Simulation summary

LaOsGe3 (I4mm), r2SCAN structure; r2SCAN+SOC + Boltzmann transport with a constant mean free path (remark: not checked against measurements); transverse orbital magnetoresistance Δρ/ρ (averaged over three axes, with field times mean free path at 100 T nm): 0.61 %; transverse orbital magnetoresistance Δρ/ρ (averaged over three axes, with field times mean free path at 1000 T nm): 24 %; longitudinal orbital magnetoresistance Δρ/ρ (averaged over three axes, with field times mean free path at 100 T nm): 0.21 %; longitudinal orbital magnetoresistance Δρ/ρ (averaged over three axes, with field times mean free path at 1000 T nm): 7.7 %
CrB-type YGe, geometry optimized at the r²SCAN level, axis convention c < a < b; r2SCAN+SOC + Boltzmann transport with a constant mean free path (remark: not checked against measurements); transverse orbital magnetoresistance Δρ/ρ (averaged over three axes, with field times mean free path at 100 T nm): 0.84 %; transverse orbital magnetoresistance Δρ/ρ (averaged over three axes, with field times mean free path at 1000 T nm): 30 %; longitudinal orbital magnetoresistance Δρ/ρ (averaged over three axes, with field times mean free path at 100 T nm): 0.42 %; longitudinal orbital magnetoresistance Δρ/ρ (averaged over three axes, with field times mean free path at 1000 T nm): 16 %